DFT results

Formula  Space group  Case  Functional  Surface energy [J/m²]
Y-Cu-Al compound Y₂CuAl₃  P6₃/mmc  (101̄0) face, slab thickness = 4.8 Å  r²SCAN+D3(BJ)-ATM  1.40